Calculated properties

Al0.375Ga0.625As0.25Sb0.75/In0.25Al0.75As0.25Sb0.75 grown on InAs(001)
functional: HSE06 with spin–orbit coupling
conduction band step from Al0.375Ga0.625As0.25Sb0.75 to In0.25Al0.75As0.25Sb0.75: 0.349 eV
theoretical bandgap of Al0.375Ga0.625As0.25Sb0.75: 0.948 eV

GaAs/AlP0.8125Sb0.1875 on GaAs(001)
functional: HSE06 with spin–orbit coupling
remark: the electron barrier from the first layer into the second and hole barrier from the first layer into the second missed their lab checks
conduction band step from GaAs to AlP0.8125Sb0.1875: -0.170 eV

In0.1875Al0.375Ga0.4375As/In0.1875Al0.5625Ga0.25As0.875Sb0.125 grown on In0.3125Al0.6875As(110)
functional: HSE06 with spin–orbit coupling
conduction band step from In0.1875Al0.375Ga0.4375As to In0.1875Al0.5625Ga0.25As0.875Sb0.125: 0.281 eV